First-principles data

compound & space group & case & functional & result & observed \\
\hline
CdCuO2 & R3m & [0001] axis strained uniaxially by +0.5% & WC & density of states within about 0.2 eV of the Fermi level 0.751 states/eV per atom; mean Fermi velocity 2.068 10⁵ m/s; largest spin moment on one atom 0.001 μB; energy relative to the unstrained cell 0.069 meV/atom; uniaxial stress, positive in tension 0.554 GPa & - \\
Sc & Im-3m & - & AM05 & density of states within about 0.2 eV of the Fermi level 2.495 states/eV per atom; mean Fermi velocity 2.342 10⁵ m/s; shear modulus (Hill average) 13.29 GPa; Young's modulus (Hill average) 37.05 GPa; elastic constant C11 60.44 GPa; elastic constant C12 57.12 GPa & Sc (hexagonal, P63/mmc): Young's modulus 74.4 GPa; Sc (α, hcp, P63/mmc): shear modulus 29.4 GPa (300 K) \\
Mg4ReN4 & P-43m & +3% (001) biaxial strain & PBE & density of states within about 0.2 eV of the Fermi level 0.442 states/eV per atom; spin polarisation near the Fermi level 36.40 %; largest spin moment on one atom 1.454 μB & - \\
rock-salt hafnium(III) nitride & - & - & revPBE & density of states within about 0.2 eV of the Fermi level 0.299 states/eV per atom; mean Fermi velocity 11.04 10⁵ m/s & - \\
ZrHg3 & Pm-3m & lattice parameters set to ZrIr3 values & SCAN & density of states within about 0.2 eV of the Fermi level 0.584 states/eV per atom; mean Fermi velocity 4.349 10⁵ m/s & - \\
antifluorite dimagnesium stannide & Fm-3m & lattice parameters set to Mg2Pb values & PBEsol & density of states within about 0.2 eV of the Fermi level 0.090 states/eV per atom & - \\
C15 LaIr2 & - & -3% (001) biaxial strain & PBE & density of states within about 0.2 eV of the Fermi level 0.573 states/eV per atom; energy relative to the unstrained cell 27.03 meV/atom; mean in-plane stress, positive in tension -7.718 GPa & - \\
TiMoN2 & P4/mmm & - & PBEsol & density of states within about 0.2 eV of the Fermi level 0.566 states/eV per atom; mean Fermi velocity 5.513 10⁵ m/s & - \\